DFT results

According to r2SCAN+SOC, Ag3Rh3Ir6Al4 intermetallic [#8] (P = 6 GPa) has a theoretical band gap of 0.0 eV.
At the DFT-PBEsol level, In3GaAl4SbAs7 [Pm] shows a theoretical band gap of 0.0 eV.
According to DFT-PBEsol, SrMgSn2Se4 (strontium magnesium tin selenide) [#74] (ordering with Imma symmetry, 46% of pairs unlike) has a volume of 26 Å³/atom.
At the DFT (r2SCAN) level, In2Al2PAs3 [#35] shows a theoretical smallest direct gap of 1.389 eV.
At the DFT-PBEsol level, Fe3Pd5 [P4/mmm] (-0.8% uniaxial strain along [100]) shows a density of states within about 0.2 eV of the Fermi level of 0.690 states/eV per atom, a spin polarisation near the Fermi level of -52.39 %, a largest spin moment on one atom of 2.994 μB, an energy relative to the unstrained cell of 0.643 meV/atom and a uniaxial stress, positive in tension of -1.900 GPa.
At the vdW-DF level, Zr2W3TiC6 (zirconium tungsten titanium carbide) [#99] (+2% (100) biaxial strain, out-of-plane dimension fixed) shows a density of states within about 0.4 eV of the Fermi level of 0.397 states/eV per atom.
According to rVV10, TiPt2S2Se4 [P3m1] (at 0.5 GPa) has a density of states within about 0.2 eV of the Fermi level of 0.319 states/eV per atom, a shear modulus (Hill average) of 28.12 GPa, a Young's modulus (Hill average) of 71.39 GPa, an elastic constant C11 of 142.4 GPa, an elastic constant C12 of 47.27 GPa and an elastic constant C13 of 29.94 GPa.
According to DD-PBE0, Mg3Al2P4 (magnesium aluminum phosphide) [#15] (P = 1.5 GPa) has a theoretical band gap of 1.8 eV.
At the PET-OMAD-S (machine-learned potential) level, CsNaBr2 (cesium sodium bromide) [#129] (+1.5% (001) biaxial strain, out-of-plane dimension fixed) shows an energy relative to the unstrained cell of 1.723 meV/atom and a mean in-plane stress, positive in tension of 0.475 GPa.
According to TASK, TiSnPtS6 (titanium tin platinum sulfide) [#146] (biaxially strained by +1% in the (0001) plane) has an electron effective mass of 1.39 m_e.
According to DFT (LDA), Pt5InAl4 intermetallic [#123] has a formation energy of -0.9 eV/atom.
According to DFT-PBEsol, HfZrSnSe6 (hafnium zirconium tin selenide) [#156] (P = 0.5 GPa) has a change in volume of -0.847 %.
At the PET-OMat-S (machine-learned potential) level, Fe5Zn4Si (iron zinc silicide) [#123] shows a formation energy of -0.1 eV/atom.
According to DFT-PBEsol, P3Cl14Br [#87] (uniaxially strained by -3% along [110], zero transverse strain) has a theoretical smallest direct gap of 2.075 eV.
At the GAM level, FeVAs2O8F2 [#2] shows a formation energy of -1.5 eV/atom.
At the r2SCAN+rVV10 level, CoNi2Ge (cobalt nickel germanide) [#123] shows a density of states within about 0.2 eV of the Fermi level of 0.638 states/eV per atom, a mean Fermi velocity of 3.112 10⁵ m/s, a spin polarisation near the Fermi level of -13.95 % and a largest spin moment on one atom of 1.781 μB.